Computed values

Crystal & Case & Method & Remark & Result \\
\hline
a free-standing (110) film of 6 cation layers cut from tetragonal (P42/nmc) Hf0.5Zr0.5O2 & indexed on a 3.6 × 3.6 × 5.2 Å cell, Hf and Zr in alternate planes, with 1 × (O replaced by 2 Cl) on each face per 26 Å² cell & r2SCAN+rVV10 & not checked against measurements; the film left that phase as it relaxed, and what it became depends on the search & relative change in interlayer spacing from the bulk value for cation layers 1 and 2 (layer 1 at the surface, mean of the two faces) -7.4 %; relative change in interlayer spacing from the bulk value for cation layers 2 and 3 (layer 1 at the surface, mean of the two faces) 7.2 %; relative change in interlayer spacing from the bulk value for cation layers 3 and 4 (layer 1 at the surface, mean of the two faces) -7.0 % \\
free-standing (100) slab of tetragonal (P42/nmc) ZrO2 with 8 cation layers & 3 adsorbed HCl per face per 37 Å² surface unit cell, indices based on a 3.6 × 3.6 × 5.2 Å unit cell & r2SCAN+rVV10 & not checked against measurements & relative change in interlayer spacing from the bulk value for cation layers 1 and 2 (layer 1 at the surface, mean of the two faces) -11.1 %; relative change in interlayer spacing from the bulk value for cation layers 2 and 3 (layer 1 at the surface, mean of the two faces) 6.7 %; relative change in interlayer spacing from the bulk value for cation layers 3 and 4 (layer 1 at the surface, mean of the two faces) -2.3 %; relative change in interlayer spacing from the bulk value for cation layers 4 and 5 (layer 1 at the surface, mean of the two faces) 1.8 % \\
unsupported 8-cation-layer HfO2 (011) slab cleaved from the monoclinic P21/c phase & peroxide-type oxygen adsorption on both sides, 1 O per side per 37 Å² cell & r2SCAN+rVV10 & not checked against measurements & relative change in interlayer spacing from the bulk value for cation layers 1 and 2 (layer 1 at the surface, mean of the two faces) -13.1 %; relative change in interlayer spacing from the bulk value for cation layers 2 and 3 (layer 1 at the surface, mean of the two faces) 3.8 %; relative change in interlayer spacing from the bulk value for cation layers 3 and 4 (layer 1 at the surface, mean of the two faces) -1.6 %; relative change in interlayer spacing from the bulk value for cation layers 4 and 5 (layer 1 at the surface, mean of the two faces) 0.8 % \\